DFT results

Compound & Symmetry & System & Theory & Remark & Highest phonon wavenumber at q = 0 (without LO–TO splitting) [cm⁻¹] \\
\hline
ordered Ge₀.₅Si₀.₅O₂ & Cmmm, #65 & fixed SnSiO₄ cell & DFT (r2SCAN) & without LO-TO splitting & 739 \\